Calculated properties

(2,4-dimethylpentadienyl)(ethylcyclopentadienyl)ruthenium adsorbed on α-cristobalite SiO2(101) with 4.9 single silanols per nm² (undissociated, 0.61 molecules/nm²) was studied in r2SCAN+rVV10, where its minimum nonbonded Ru(ads)···H(surf) distance equals 2.50 Å, its largest Δd(Ru-C) on adsorption equals 0.057 Å and its largest Δd(C-C) on adsorption equals 0.011 Å.